In-Zn-O in the amorphous phase (In:Zn at. ratio 5:1), In atom (bonded to 6 O; 3.71 Å from the defect) at an O vacancy (charge +2; the missing O was bonded to 3 In; nearest metals In at 1.9 Å, In at 2.1 Å, In at 3.0 Å, In at 3.6 Å and In at 3.7 Å); HSE06 on r²SCAN geometries (remark: such values missed their lab check, which had only other elements; a learned potential made the glass; includes a lasting rearrangement of the glass); quadrupole coupling C_Q of ¹¹⁵In 268 MHz